First-principles data

SevenNet-0 (machine-learned potential) gives Ge substituting for Mg in MgAl2O4 in Cmcm (1 in 6) an energy of substitution of 5.25 eV.